According to optB86b-vdW, a bilayer of GaSe-type Ga2SeTe (Se-Ga-Ga-Te from the bottom) on GaSe-type Ga2SeTe (Te-Ga-Ga-Se from the bottom) in AbbA AbbA stacking (stacking notation starts at the bottom, capitals mark anions) (remark: not checked against measurements; sensitive to the choice of valence shells) has an energy referenced to the AbbA BccB configuration of 85.52 meV per unit cell and a perpendicular distance between facing atomic planes of neighbouring layers of 3.876 Å. According to r2SCAN+rVV10, a bilayer of GaSe-type GaInTe2 (Te-In-Ga-Te from the bottom) on GaSe-type GaInTe2 (Te-Ga-In-Te from the bottom) in AbbA AbbA stacking (sites lettered from the bottom, anions in capitals) (remark: not checked against measurements) has an energy referenced to the AbbA BccB configuration of 85.84 meV per unit cell and a perpendicular distance between facing atomic planes of neighbouring layers of 4.224 Å.